Computed values

* Sc4CuAu3Ga4 (Pm): DFT (LDA) (remark: doubtful: it includes the strain energy of another functional's geometry) formation energy -0.71 eV atom⁻¹
* In4Al4Se3S5 (Pm): rev-vdW-DF2 formation energy -0.78 eV atom⁻¹
* CaIrGa6 (P4/mmm): SevenNet-0 (machine-learned potential) formation energy -0.41 eV atom⁻¹
* HfTiCu3 (P4/nmm): TM (remark: doubtful: it includes the strain energy of another functional's geometry) formation energy -0.12 eV atom⁻¹
* Ta7Se12 (C2/m): DFT (r2SCAN) (remark: doubtful: it includes the strain energy of another functional's geometry) formation energy -0.89 eV atom⁻¹
* Ta3TiC4 (R-3m): optPBE-vdW (remark: doubtful: it includes the strain energy of another functional's geometry) formation energy -0.77 eV atom⁻¹
* Li4Hf3TiRh4Pb4 (P-43m): LAK formation energy -0.41 eV atom⁻¹
* Sc4Pd5Ag (P4/mmm): hybrid DFT (HSE06) (remark: doubtful: it includes the strain energy of another functional's geometry) formation energy -0.93 eV atom⁻¹